First-principles data

Crystal  Symmetry  Case  Theory  Remark  Result
SnGeTeSe  Cm  -  LAK  doubtful: it includes the strain energy of another functional's geometry  heat of formation -0.10 eV/atom
As  Cmce  sheet, 2 layers  LDA  -  ionisation energy 4.66 eV
InSc$_{2}$AlO$_{6}$  R3  -  SevenNet-0 (machine-learned potential)  -  heat of formation -2.90 eV/atom
lithium aluminate (LiAlO$_{2}$)  P4$_{1}$2$_{1}$2  (001) face, 6.3 Å thick film  PBE  -  ionisation energy 6.31 eV
(010)-oriented Si$_{2}$As$_{2}$O surface  Cmc2$_{1}$  12.6 Å thick film  PBE+D3  -  ionisation energy 5.11 eV
(10-10)-oriented VMoN$_{2}$ surface  P-3m1  9.6 Å thick film  LDA  doubtful: it includes the strain energy of another functional's geometry  surface formation energy 2.52 J/m²
(001)-oriented SnGe$_{3}$ surface  C2/m  slab thickness 7.2 Å, H-passivated  PBEsol  -  electron affinity 3.86 eV
SiGeC$_{2}$O$_{8}$  P1  -  PBEsol  -  m$_{e}$* 0.90 m_0